DFT results

Crystal, Symmetry, Method, Frequency of the strongest IR mode [cm-1], Intensity of the strongest IR band [km/mol], Infrared intensity sum [km/mol], Maximum polar-mode LO frequency ωLO [cm-1]
CoC4O4·4H2O, C2/c, r2SCAN+U+rVV10 and HSE06, 3478, 3521, 20824, 3695